{"compound": "CO adsorbed on Si-terminated tetragonal WSi2(112) precovered with 12.9 O per nm²", "system": "1.24 nm² cell", "method": "rev-vdW-DF2", "remark": "the surface itself rearranges; may include a further rebuilding of the surface", "shortest bond from adsorbate C to surface W [Å]": 1.99, "shortest bond from adsorbate C to surface Si [Å]": 2.28, "C-O bond length within the adsorbate [Å]": 1.18}